{"formula": "pristine Mo(110)", "case": "surface Mo atom (bonded to 10 Mo, and to Cl of the adsorbate; level with the adsorbate-free surface's top heavy atom; one of 4 alike) beside reacted TiCl4 (split into Cl2Ti (on Mo) and 2 × Cl (on Mo)), areal coverage of 0.89 per square nanometer", "xc": "r²SCAN+rVV10", "remark": "other products may be lower", "shortest bond length Mo-Mo [Å]": 2.66, "longest bond length Mo-Mo [Å]": 3.16, "bond length Mo-Cl (to the adsorbate) [Å]": 2.51}